Task: estimate the LDA result for AlN (wurtzite), Mg content 8.33% and Zr content 8.33% of cation sites (fully relaxed, single Al₄₀Mg₄Zr₄N₄₈ SQS).
Answer: longitudinal sound velocity v_33^D 9.63 km/s

Q: What does scalar-relativistic LDA give for an isolated neutral Zr–Pt atom pair (state: lowest found, energy reference: free atoms) (remark: not checked against measurements; lacks spin-orbit coupling, which matters here)?
A: The potential energy of interaction with the atoms 1.1 Å apart is 141.7 eV, the potential energy of interaction with the atoms 1.2 Å apart is 85.58 eV, the potential energy of interaction with the atoms 1.3 Å apart is 50.71 eV, the potential energy of interaction with the atoms 1.4 Å apart is 28.77 eV, the potential energy of interaction with the atoms 1.5 Å apart is 14.74 eV and the potential energy of interaction with the atoms 1.6 Å apart is 5.850 eV.